Calculated properties

Q: What does PBE0-D3(BJ)//ωB97X-D3(BJ) give for Zn⁺ production in the gas phase through e⁻ + ZnCl → Zn⁺ + Cl + 2e⁻ (remark: not checked against measurements)?
A: The thermodynamic threshold (T = 0 K) is 11.52 eV.

Q: What does B2GP-PLYP-D3(BJ)//ωB97X-D3(BJ) give for the dissociative attachment process e + SnClI3 → I + SnClI2⁻ in the gas phase (remark: not checked against measurements)?
A: The thermodynamic threshold (T = 0 K) is -1.61 eV.

Q: What does B2GP-PLYP-D3(BJ)//ωB97X-D3(BJ) give for the gas-phase dissociative electron attachment e⁻ + TMDSO → CH3SiHOSiH(CH3)2⁻ + CH3 (parent molecule: 1,1,3,3-tetramethyldisiloxane) (remark: not checked against measurements)?
A: The thermodynamic threshold (T = 0 K) is 2.83 eV.

Q: What does r2SCAN-D4//ωB97X-D3(BJ) give for the gas-phase dissociative electron attachment e⁻ + TiCp(OMe)3 → Ti(OMe)3⁻ + Cp (remark: not checked against measurements)?
A: The thermodynamic threshold (T = 0 K) is 3.12 eV.

Q: What does B2GP-PLYP-D3(BJ)//ωB97X-D3(BJ) give for the gas-phase ion-pair formation e⁻ + GaMe2(NHMe) → GaMe2⁻ + NHMe⁺ (rearranged) + e⁻ (remark: not checked against measurements)?
A: The thermodynamic threshold (T = 0 K) is 8.73 eV.

Task: estimate the ωB97M-V//ωB97X-D3(BJ) result for the gas-phase dissociative ionization e⁻ + Mo(NtBu)2Cl2 → Mo(NtBu)Cl2⁺ + NtBu + 2 e⁻ (remark: not checked against measurements; the double hybrid and the other functionals disagree).
Answer: thermodynamic threshold (T = 0 K) 12.16 eV

Task: estimate the ωB97M-V//ωB97X-D3(BJ) result for the gas-phase dissociative electron attachment e⁻ + TaCl2(OEt) → TaCl(OEt)⁻ + Cl (remark: not checked against measurements; spin-contaminated; a ground state's spin is unsure).
Answer: thermodynamic threshold (T = 0 K) 3.88 eV

Task: estimate the r2SCAN-D4//ωB97X-D3(BJ) result for the gas-phase ion-pair formation e⁻ + MoOCl(OEt) → MoOCl⁻ + OEt⁺ (rearranged) + e⁻ (remark: not checked against measurements; a ground state's spin is unsure).
Answer: thermodynamic threshold (T = 0 K) 9.19 eV

Q: What does CCSD(T)//ωB97X-D3(BJ) give for the gas-phase dissociative electron attachment e⁻ + TeH(tBu) → Te(tBu) + H⁻ (remark: not checked against measurements)?
A: The thermodynamic threshold (T = 0 K) is 2.01 eV.

Task: estimate the B2GP-PLYP-D3(BJ)//ωB97X-D3(BJ) result for OH⁻ formation from ReO3(OH) by gas-phase DEA with loss of neutral ReO3 (remark: not checked against measurements).
Answer: thermodynamic threshold (T = 0 K) 2.97 eV

Task: estimate the ωB97M-V//ωB97X-D3(BJ) result for the gas-phase dissociative electron attachment e⁻ + Ru(CO)4(SMe2) → Ru(CO)4⁻ + Me2S (remark: not checked against measurements).
Answer: thermodynamic threshold (T = 0 K) -0.63 eV

Task: estimate the r2SCAN-D4//ωB97X-D3(BJ) result for electron-impact dissociative attachment of MoO2HCl gas forming MoO2H and Cl⁻ (remark: not checked against measurements).
Answer: thermodynamic threshold (T = 0 K) 1.02 eV